Computed values

Within r2SCAN+rVV10, Er:ZrO$_2$ in the antipolar Pbca phase, 6.25 cation% Er, with compensating V_O on 1.56% of O sites (in-plane cell vectors of the polar phase's (001) plane scaled by -2% biaxial strain, own orientation of lowest energy, one special quasi-random Zr$_{30}$Er$_2$O$_{63}$ cell) is found to have a Q$_{Bader}$(Er), mean of 2.20 e, a Q$_{Bader}$(Zr), mean of 2.69 e and a Q$_{Bader}$(O), mean of -1.35 e. a vacancy on the Si site near the interface of SiO$_2$ and relaxed Si$_{0.75}$Ge$_{0.25}$ (001) (7.9 Å from interface 1 on the Si$_{0.75}$Ge$_{0.25}$ side, at a site with 1 Ge and 3 Si nearest neighbours) was studied in HSE (remark: one site in one model; this method missed its lab check), where its effective U for charge state +1 equals 0.26 eV.